Computed values

compound & space group & case & method & remark & result \\
\hline
FeTeSe & P2/m & neutral selenium-site vacancy, 24-atom cell, chemical potentials of the pure elements & PBEsol & doubtful: the cell isn't fully relaxed & formation enthalpy 3.15 eV \\
SnPt4Se10 & P-3m1 & S substituting for Se (site 5 of 5), 10% S & HSE06+D3(BJ) & - & electronic DOS in a window of about ±0.4 eV centered on the Fermi energy 0.129 states/eV per atom \\
Ir4Pt2AlCo5 & I4/mmm & - & PET-OMat-S (machine-learned potential) & - & isotropic shear modulus μ (Hill approximation) 112.6 GPa; aggregate Young's modulus Y (VRH) 273.6 GPa; largest normal-mode wavenumber at the simulation cell's Brillouin-zone center 329.2 cm⁻¹; E_mix (ref. Ir2PtAl3 and Ir2PtCo3, both P4/mmm) 28.21 meV/atom; Poisson's ratio (Hill) 0.214; longitudinal acoustic velocity (polycrystalline average) 4.449 km s⁻¹ \\
BaSrGe3(100) & Cmcm & film 9.7 angstroms in thickness & HISS & doubtful: it includes the strain energy of another functional's geometry & surface energy 0.76 J/m2 \\
La3Fe2Sn7 & P2/m & yttrium-on-lanthanum substitution (next to 4 Fe and 10 Sn), 1/6 substitution & HSE06 & doubtful & net spin magnetisation per cell 9.019 μ_B; maximum local spin moment 2.678 μ_B \\
Cd3SSe2(10-10) & P63mc & film 7.3 angstroms in thickness & r2SCAN & - & ionization potential (IP) 5.97 eV \\
CaHe2ZrF6 & Fm-3m & - & HSE06 & - & a-axis lattice constant 8.562 angstrom; crystal density 2.681 g/cm^3; average nearest-neighbor distance ⟨d_NN⟩ 2.240 angstrom; minimum nearest-neighbour distance 2.011 angstrom \\
TaSn3TeS5Se2 & Pm & - & r2SCAN+rVV10 & - & electronic DOS in a window of about ±0.4 eV centered on the Fermi energy 0.207 states/eV per atom; E_mix (ref. TaSn3S6Se2 and TaSn3Te6Se2, both Pm) 23.25 meV/atom \\
Ti2TaMoCo12 & Fmm2 & - & EAM (force field) & - & S-wave velocity of the polycrystalline material 2.224 km s⁻¹; elastic Debye temperature θ_D 323.0 K \\
Mg3Sc4Hf & P4/mmm & - & r2SCAN+SOC & doubtful: it includes the strain energy of another functional's geometry & formation energy from the elements -0.03 eV/atom \\
Re2SeTe3 & P-1 & two-dimensional structure, 2L & r2SCAN+D3(BJ) & - & electron affinity (EA) 3.97 eV \\
V3WCr & C2/m & (001) surface, 5.8 Å film & N12 & doubtful: it includes the strain energy of another functional's geometry & surface energy 3.26 J/m2 \\
zinc telluride (ZnTe) & R-3m & two-dimensional structure, 3L & LDA & - & average electron effective mass 0.10 mₑ \\
V2CoPd & P4/mmm & Ag substituting for Pd, 1 in 8 & r2SCAN & - & a-axis lattice constant 2.610 angstrom; c lattice constant 7.458 angstrom; mean dopant-site bond length (CN = 12) 2.726 angstrom; ΔV/V (per-atom volumes) 0.534 % \\
V3AgS6(11-20) & R-3 & film 10.9 angstroms in thickness & vdW-DF-cx & - & work function Φ 5.62 eV \\
ScAg3Zn2(10-10) & P63/mmc & film 7.7 angstroms in thickness & HSE06 & - & work function Φ 4.12 eV \\
Mg5Zn3O8 & P2/m & neutral magnesium-site vacancy (site 2 of 3), 32 atoms/cell & MS0 & - & net spin magnetisation per cell 2 μ_B; maximum local spin moment 0.217 μ_B \\
beta-SeO2 & Pmc21 & H substituting for O (site 3 of 3), 1 in 16 & MACE-MPA-0+D3(BJ) (machine-learned potential) & - & substitutional energy 1.85 eV \\
LaRhGa4Ge2 & P4/mmm & - & PET-OMat-S (machine-learned potential) & - & isotropic shear modulus μ (Hill approximation) 31.65 GPa; aggregate Young's modulus Y (VRH) 83.63 GPa; C11 113.1 GPa; C12 57.55 GPa; C13 63.91 GPa; C33 104.4 GPa \\
Sn3Ge3Se2S2Te2 & Cm & - & AM05 & doubtful: it includes the strain energy of another functional's geometry & formation energy from the elements -0.31 eV/atom \\
Zr4O & Pm-3m & neutral Zr vacancy (14-fold site), 40-atom cell & HSE06 & - & electronic DOS in a window of about ±0.4 eV centered on the Fermi energy 0.615 states/eV per atom \\
Cs2Rb2HgBi2 & R-3m & - & LDA & - & calculated VBM–CBM gap 0.26 eV \\
InNiGe(110) & F-43m & film 10.4 angstroms in thickness & r2SCAN & - & electronic DOS in a window of about ±0.2 eV centered on the Fermi energy 0.455 states/eV per atom \\
Mg4Au3Ge & C2/m & - & r2SCAN & - & a-axis lattice constant 8.037 angstrom; lattice constant b 4.627 angstrom; c lattice constant 8.082 angstrom; crystal density 8.924 g/cm^3; average nearest-neighbor distance ⟨d_NN⟩ 2.813 angstrom; mean Au–neighbor distance (8 nearest neighbors) 2.839 angstrom \\